DFT results

Formula  Space group  Theory  Result  experiment
NaVO3 (sodium metavanadate)  C2/c  r²SCAN  volumetric mass density 3.47 g/cc; E_coh per atom 5.20 eV per atom  NaVO3 (β, metamunirite, Pnma): density 2.92 g/cm³ (calculated from unit cell, X-ray)
CsAlI4 (cesium tetraiodoaluminate)  P2_1/m  HSE  theoretical Eg^dir 4.22 eV  -
AlNaTe2  P-4m2  HSE  theoretical energy band gap 1.87 eV  -
Fe2MoO4 (molybdenum ferrite)  P4_122  HSE  maximum local moment m_max 3.49 μB; Js 0.00 T; energy change from FM to the most stable non-FM ordering -20 meV per magnetic atom  Fe2MoO4 (inverse spinel, Fd-3m): saturation moment per atom 0.0257 μB (0 K)
Ta2O3Br4  I4132  r²SCAN  E_f -1.97 eV per atom  -
SrB12  Fm-3m  GGA-PBE  magnetization M 0.00 μB per atom  -
ScCuS2  I-42d  HSEsol  magnetization M 0.00 μB per atom  -
CoCrO4 (cobalt chromate)  Cmcm  r²SCAN  E_f -1.65 eV per atom  -